DFT results

Within PBEsol ΔSCF on r2SCAN+rVV10 geometries, a C atom (bonded to 3 H and Al; C-Al 1.98 Å; one of 2 alike) of intact adsorbed AlMe3 on α-quartz SiO2(10-10) with 7.6 vicinal silanols per nm² (coverage 0.76 per nm²) (remark: its lab check passed, but had no case like this) is found to have a C 1s BE (vs. E_vac of the adsorbate-free surface, one-point calibration to experiment) of 288.82 eV.